[EAM (force field)] CoPt3Ni3 [Imm2]: softest optical mode frequency at q = 0 (negative if unstable) = 45.46 cm^-1
[rigid-ion Morse (force field)] cobalt metastannate [R3̄], -2% uniaxial strain along [0001]: volume per atom = 11.4 Å3/atom
[MACE-MPA-0 (machine-learned potential)] LaV₂Si₂C [P4/mmm]: volume per atom = 15.6 Å3/atom
[DFT (r2SCAN)] Ag3NbSeTe3 [R3m]: softest optical mode frequency at q = 0 (negative if unstable) = 41.60 cm^-1